First-principles data

Crystal, System, Method, "Local moment μ(AlF) (within atomic spheres, t = 16.58 fs) [Bohr magnetons]", "Local moment μ(AlF) (within atomic spheres, t = 35.56 fs) [Bohr magnetons]", "Local moment μ(AlF) (within atomic spheres, t = 58.45 fs) [Bohr magnetons]", "Local moment μ(AlF) (within atomic spheres, t = 84.6 fs) [Bohr magnetons]", "Local moment μ(AlF) (within atomic spheres, t = 120.56 fs) [Bohr magnetons]", "Local moment μ(AlF) (within atomic spheres, t = 166.33 fs) [Bohr magnetons]"
"aluminum (110) (clean starting surface, added fluorine coverage 2.2 nm⁻²)", "recoil ejection of AlF from the surface, kick along the outward normal to the group AlF as a whole, which has 7 Al-Al bonds to the surface and whose Al lies 1.67 Å below the highest atom, 0.90 nm² cell at 0 K, one trajectory after a recoil of 2.483 eV", r²SCAN molecular dynamics, 0.00, 0.00, 0.00, 0.00, 0.00, 0.00